Calculated properties

(100)-oriented tetragonal InAl2As2Sb surface (I-4m2, tetragonal), 10.6 Å thick film by LDA -> electron affinity 4.4 eV
SrTa2O6, (010) film, about 8 Å thick (on the ordered crystal's own axes), with Sb for the outermost Ta by HSE06 -> electron affinity 3.5 eV
(010)-oriented monoclinic InAl3Sb4 surface (Cm, monoclinic), 11.1 Å thick film by TASK -> electron affinity 3.7 eV
HfSHBr, atomically thin sheet by LAK (remark: doubtful) -> electron affinity 4.1 eV
Rb2Cu2ZrS4 (C2/m), (010) surface, 5.7 Å film by MVS -> electron affinity 2.3 eV
(010)-oriented monoclinic Tl5F3Br2 surface (C2/m, monoclinic), 4.3 Å thick film by HSE03+SOC -> electron affinity 1.9 eV
CdAt2 (R-3m), sheet, 1 layer by LAK -> electron affinity 3.6 eV
(10-11)-oriented rhombohedral CaHfO3 surface (R-3, rhombohedral), 9.1 Å thick film by OFR2 -> electron affinity 1.4 eV
(11-20)-oriented trigonal UBi2O6 surface (P-3m1, trigonal), 3.9 Å thick film by r²SCAN -> electron affinity 4.0 eV
(11-20)-oriented rhombohedral KTaO3 surface (R-3, rhombohedral), 8.1 Å thick film by TM -> electron affinity 2.1 eV
(101)-oriented scheelite CaWO4 surface, 4.7 Å thick film by vdW-DF-C09 -> electron affinity 1.9 eV
monoclinic Hf3TiS5Se3 (Cm, monoclinic), atomically thin sheet, 1-layer-thick film by HSE06+D3(BJ) (remark: doubtful) -> electron affinity 5.2 eV